First-principles data

## ZnAlSbTe [Pmm2]
r2SCAN+rVV10 results
theoretical density: 4.94 g cm⁻³
ΔE vs. competing phases: 45 meV/atom
cohesive energy: 3.02 eV/atom

## orthorhombic GaTi3C [Cmcm, no. 63], (021) slab
DFT (r2SCAN) results
γ_surf: 2.39 J/m2

## orthorhombic Cu2AgPS4 [Pmn21, no. 31]
hybrid DFT (HSE06) results
ω_max(Γ) in HSE06 without LO-TO splitting: 534 1/cm
HSE06 integrated intensity of the strongest infrared band: 510 km/mol per formula unit
volume-normalised total infrared band strength at the HSE06 level: 11.73 km/mol per Å³
fraction of the total IR intensity in the strongest line (HSE06): 29 %
HSE06 frequency of the most intense IR mode: 518 1/cm

## rhombohedral Mo3S4 [R-3, no. 148], (11-20) slab
DFT (r2SCAN) results
γ_surf: 0.55 J/m2

## monoclinic In2Rb2As2O [C2/m, no. 12]
r2SCAN+rVV10 results
magnetization M: 0.00 μB per atom

## orthorhombic Pb3O2Se [Cmcm, no. 63], (110) slab
r2SCAN+rVV10 results
γ_surf: 0.23 J/m2

## α-praseodymium metaborate
Boltzmann equation in r2SCAN+rVV10 results
relative coherence contribution to the lattice thermal conductivity at room temperature (BTE, r2SCAN): 7.00 %
max-to-min anisotropy ratio of the phonon thermal conductivity at room temperature from r²SCAN BTE calculations: 2.86
smallest eigenvalue of the κ_L tensor at room temperature (r2SCAN-BTE): 3.86 W m-1 K-1
mean fractional phonon linewidth at room temperature from r²SCAN Boltzmann transport calculations: 1.50 %
direction-averaged lattice thermal conductivity κ_L at room temperature from dispersion-corrected r2SCAN: 6 W m-1 K-1

## orthorhombic strontium indate (SrIn2O4) [Pnma, no. 62], temperature: 300
Boltzmann equation in PET-MAD, on a structure that the potential relaxed and DFT didn't results
fractional contribution of the wave-like channel to κ_ph at room temperature from the BTE using a machine-learning potential (MLP): 7.03 %
four-phonon scattering fraction for heat-carrying phonons at room temperature (BTE, MLIP): 3.2 %
phonon MFP at 50% of cumulative κ_L at room temperature from the Boltzmann transport equation with an MLIP: 28.8 nm
κ_ph(300 K) along a from Boltzmann transport with a machine-learned force field: 5.35 W m-1 K-1
κ_ph,b (300 K, MLIP + BTE): 11.25 W m-1 K-1
c-axis lattice thermal conductivity at room temperature from the Boltzmann transport equation with a machine-learned potential: 5.18 W m-1 K-1

## monoclinic ScNdBr3 [C2/m, no. 12]
r2SCAN+rVV10 results
modulus of rigidity: 12 GPa
Young's modulus (Y): 31 GPa

## ScV2O6 [Cm]
r2SCAN+U results
modulus of rigidity: 72 GPa
Young's modulus (Y): 184 GPa

## MgCN2 [R-3m]
G₀W₀@r2SCAN results
electron complexity factor (G0W0): 3
G0W0 electron effective mass along the lightest direction: 0.68 m_0
electron effective mass m* from one-shot GW along the axis of largest mass: 0.85 m_0
assured n-type complexity factor calculated with G0W0: 1.4
assured electron density-of-states effective mass (G0W0): 0.71 m_0

## orthorhombic Ti2HfN2 [Immm, no. 71]
isotropic Eliashberg theory in r2SCAN results
superconducting transition temperature from isotropic Eliashberg theory: 0.3 K

## rhombohedral Al4Co5Fe [R-3m, no. 166]
DFT (r2SCAN) results
energy width of the hyperbolic regime: 0.02 eV
CIELAB chroma: 5
L* colour parameter: 78.6
a* (CIE 1976 L*a*b*): -5
CIELAB yellow-blue coordinate b*: 0.0
minimum plasma energy over polarizations: 0.34 eV

## orthorhombic Ga8Rh3Ho3 [Immm, no. 71]
DFT (r2SCAN) results
remark: 4f moments left out
magnetization M: 0.00 μB per atom

## orthorhombic Bi2TeO6 [Cmce, no. 64]
HSE06, on the structure from r2SCANh, of the electrons alone, at long wavelengths results
n (HSE06): 2.250
birefringence Δn calculated with HSE06: 0.097

## monoclinic Ta3YO9 [P21/m, no. 11]
MS2 results
magnetization M: 0.00 μB per atom